Computed values

Q: What does r2SCAN give for NiRu2Pt [Pmm2]?
A: The mean Bader charge (Ni) is 0.20 e, the mean Bader charge (Ru) is 0.14 e and the mean Bader charge (Pt) is -0.48 e.

Task: estimate the r2SCAN result for La2IrInC [P4/mmm].
Answer: mean Bader charge (La) 1.49 e, mean Bader charge (Ir) -0.72 e, mean Bader charge (In) -0.98 e and mean Bader charge (C) -1.27 e

Task: estimate the r2SCAN+rVV10 result for C₁₈H₁₂MnN₂O₄ [P1̄].
Answer: mean Bader charge (N) -1.35 e, mean Bader charge (H) 0.09 e, mean Bader charge (Mn) 1.57 e, mean Bader charge (C) 0.29 e and mean Bader charge (O) -1.29 e

Task: estimate the r2SCAN+rVV10 result for CuAuGa₂Te₄ [I4̄2m].
Answer: mean Bader charge (Cu) 0.20 e, mean Bader charge (Au) -0.29 e, mean Bader charge (Ga) 0.68 e and mean Bader charge (Te) -0.32 e

Task: estimate the r2SCAN result for Li₆Ir₂O₇ [P1̄].
Answer: mean Bader charge (Li) 0.90 e, mean Bader charge (Ir) 1.65 e and mean Bader charge (O) -1.24 e

Task: estimate the r2SCAN result for YMnAl₃ [Pnma].
Answer: mean Bader charge (Y) 1.50 e, mean Bader charge (Mn) -2.15 e and mean Bader charge (Al) 0.22 e

Q: What does r2SCAN give for ScNi₈P₂ [C2/m]?
A: The mean Bader charge (Sc) is 1.69 e, the mean Bader charge (Ni) is -0.08 e and the mean Bader charge (P) is -0.53 e.

Q: What does r2SCAN give for PdPtS2 [Pmmm]?
A: The mean Bader charge (Pd) is 0.39 e, the mean Bader charge (Pt) is 0.32 e and the mean Bader charge (S) is -0.36 e.